Simulation summary

[LDA] (111) bcc indium metal surface, film 10.7 angstroms in thickness (remark: doubtful: it includes the strain energy of another functional's geometry): surface energy σ = 0.52 J m-2 [experiment: In (I4/mmm): mean surface energy 0.674 J/m² (high temperature, near melting point)]
[PBEsol] ordered BaZr₀.₅Ti₀.₅O₃ [Fm3̄m, #225], neutral barium monovacancy, relative to the pure elements, supercell of 30 atoms: formation energy E_f = 8.95 eV
[PBE0] carbon [Fmmm, #69], 2D form, 2 layers thick: calculated bandgap energy = 0.00 eV [experiment: C (graphene, P6/mmm): band gap 0.0 eV (monolayer)]
[PBE] TaW2N3 [P-62m], (10-10) surface, 17.3 Å film (remark: doubtful: it includes the strain energy of another functional's geometry): surface energy σ = 1.96 J m-2
[PBE] Si₆C₃Sn₂Ge [Cm, #8]: average nearest-neighbor distance around Sn (CN = 3) = 2.295 Å, average nearest-neighbor distance around Ge (CN = 3) = 2.096 Å
[HSEsol] (010) BaAg₂SnS₄ surface [I222, #23], film 10.7 angstroms in thickness: IP = 6.08 eV
[HSEsol] TiO2, (110) film, about 12 Å thick: CBM depth below vacuum = 4.09 eV
[LDA] (100) HfTi₅N₆ surface [C2/m, #12], film 4.5 angstroms in thickness: density of states within about 0.2 eV of the Fermi energy = 0.492 states/eV per atom